| crystal | space group | system | experiment | functional | remark | result |
|---|---|---|---|---|---|---|
| Pd2NCl | No. 115 | on the lattice of Pt2NCl | - | GGA-PBEsol | - | theoretical E_gap 0.00 eV |
| MnFeGa | No. 194 | - | - | GGA-PBEsol | doubtful | electronic DOS in a window of about ±0.2 eV centered on the Fermi energy 1.274 states/eV per atom; degree of spin polarisation around E_F -31.61 % |
| ordered CdS0.5Se0.5 | No. 156 | +1% uniaxial strain along [0001] | - | PET-MAD-S 1.6 (machine-learned potential) | - | volume per atom 27.1 A^3/atom |
| rock-salt AlAs | - | - | AlAs (F-43m): band gap 2.23 eV | SCAN | - | theoretical E_gap 0.00 eV |
| Si6GeSn5 | No. 8 | - | - | PBE+D3(BJ) | - | E_form 0.23 eV atom⁻¹ |
| Ca3Ag3AsP2 | No. 189 | P-62m order with 44% unlike pairs | - | DFT-LDA | - | theoretical E_gap 0.00 eV |
| WGeSi | No. 107 | - | - | GGA-PBEsol | - | a 3.257 Å; lattice constant c 8.013 Å; density 11.12 g cm⁻³; avg. NN distance r_NN 2.629 Å; distance from germanium to the closest atom in its first coordination shell 2.627 Å; maximum first-shell bond length around germanium 2.684 Å |
| NaBaF3 | No. 221 | - | - | PBEsol+D3(BJ) | - | average electron effective mass 0.64 m₀ |